- α-Al2O3 in R-3c, C on Al's site next to a vacancy of Al, charge -1, spin 1/2, about C1 symmetry: HSE06 spin population summed over all Al atoms -0.01 electrons, spin population summed over all C atoms 0.00 electrons, spin population summed over all O atoms 1.01 electrons